Calculated properties

Compound	Space group	Case	Theory	Remark	Result
gas-phase reaction SiCl3 → SiCl2 + Cl	-	-	PBE0-D3(BJ)	-	bond dissociation enthalpy at 298 K 293.0 kJ/mol; reaction entropy at 298 K and 1 bar 127 J/(mol K)
Cl interstitial in amorphous In-Ga-Zn-O (In:Ga:Zn = 2:1:2)	-	at a site where it rests at charge -1 as a chloride ion, with Cl bonded to Zn at 2.62 Å, In at 2.62 Å, Zn at 2.83 Å, Zn at 2.83 Å, Fermi level at the conduction band minimum, against ½Cl2	DD-PBE0	a learned potential made the glass; not checked against measurements; one site in one model	formation energy (charge -1) -0.46 eV
Cp adsorbed on Al/Co-terminated CoAl(110)	-	-	rev-vdW-DF2	-	net Bader charge on the adsorbate -1.02 e; work function change on adsorption (one adsorbate per 0.91 nm²) -0.74 eV; highest harmonic wavenumber of the adsorbate 3079 cm-1
TaN	Fm-3m, #225	under uniaxial tension along [111], all other stress components relaxed	r²SCAN	in r2SCAN the structure is unstable, or nearly so, even before it's strained	Young's modulus (at small strain) 130 GPa
CaSi	Cmcm, #63	silicon interstitial (Si_i), most stable open-site configuration found, dumbbells excluded	PBEsol + dilute-defect thermodynamics	not checked against measurements	effective (Arrhenius) formation energy at 300 °C (stoichiometric crystal) 2.44 eV; effective (Arrhenius) formation energy at 300 °C (0.2 at.% excess Ca) 4.01 eV; effective (Arrhenius) formation energy at 300 °C (0.2 at.% excess Si) 1.47 eV
bare (111) face of copper	-	reaction RuO4 → RuO3* + O* at a full inhibitor layer of 3-hexyne (bound by hexyne → C6H9* + ½ H2; 2.7 per nm²), less one molecule per cell,, 1.48 nm² periodic slab, gas held at 10 Pa	transition-state theory on optB88-vdW//r2SCAN+rVV10	not checked against measurements; the product can fall back, so it assumes a further step that takes 1 s; with estimated vibrations	log10 of the net rate per site in s⁻¹, ignoring competing reactions (150 °C) 0.8; log10 of the net rate per site in s⁻¹, ignoring competing reactions (250 °C) 0.8; log10 of the net rate per site in s⁻¹, ignoring competing reactions (350 °C) 0.8
bare rutile TiO2(110)	-	ligand transfer O* + CCl4 → O-CCl3* + Cl*, which hands Cl to a top Ti atom (originally bonded to 5 O), 1.15 nm² cell	HSE06-D3(BJ)//r2SCAN+rVV10	not checked against measurements; sensitive to the slab's thickness	adsorption energy before reaction (negative if bound) -0.82 eV
aqueous reaction Si(NH2)2F-N(SiH3)2 + OH⁻ (Si–N scission, SiN_x cluster model)	-	3 added explicit waters, c(etchant) = 1 mol/L, along the associative path	r2SCAN-D4/SMD//B3LYP-D4	this method missed its lab check	Gibbs energy of the reactant complex relative to the separated reactants (25 °C) 30.6 kJ/mol; Gibbs energy of the first transition state relative to the separated reactants (Si-O forms and H transfer, 25 °C) 47.5 kJ/mol; Gibbs energy of the intermediate relative to the separated reactants (adduct, 25 °C) -9.5 kJ/mol; Gibbs energy of the second transition state relative to the separated reactants (Si-N breaks, 25 °C) 33.1 kJ/mol; Gibbs energy of the product complex relative to the separated reactants (25 °C) -35.6 kJ/mol
the fcc Rh(111) / 4 atomic planes of fcc Ir(111) / fcc Rh(111) junction	-	listed from the bottom up, strained by up to 0.8%, close-packed rows parallel, the two leads aligned	r²SCAN	an idealized interface; a lower structure may exist	interlayer spacing (between the Ir and the upper Rh) 2.21 Å; shortest Ir-Rh distance (between the Ir and the upper Rh) 2.70 Å
diamond cubic Si	-	antimony–nitrogen complex (Sb_Si–N_i), charge state 0, Cs symmetry	HSE06 at r2SCAN's lattice	-	mean distance from N to 2 Si neighbours (for the defect's N, 64-site cell, one k-point) 1.717 Å
alpha-quartz SiO2	P3_221, #154	tin–vacancy complex (SnSi–VO), charge +1, spin 1/2, about C1 symmetry, nucleus: O with 1 Si at 1.60 Å and 1 Sn at 1.94 Å, 1.94 Å from the atom with the most spin	HSE06	this charge is never the stable one	isotropic ¹⁷O hyperfine coupling a -74.2 MHz; axial ¹⁷O hyperfine coupling b (A∥ = a + 2b) -12.6 MHz; quadrupole coupling eQVzz/h of ¹⁷O -5.99 MHz; field-gradient asymmetry η 0.28; net spin on the atom (in its Voronoi cell) 0.077 electrons; net s spin on the atom (in its PAW sphere) 0.009 electrons
amorphous InGaZnO4 of low density (4.75 g/cm³)	-	O atom (bonded to 1 In, 1 Ga and 1 Zn; 3.01 Å from the defect) at an O vacancy (charge 0; the missing O was bonded to 1 In, 1 Ga and 1 Zn; nearest metals Ga at 1.5 Å, In at 1.9 Å, Zn at 2.2 Å, Ga at 3.3 Å and Ga at 3.4 Å)	r²SCAN	such values missed their lab check; a learned potential made the glass	quadrupole coupling C_Q of ¹⁷O 4.86 MHz; field-gradient asymmetry η 0.46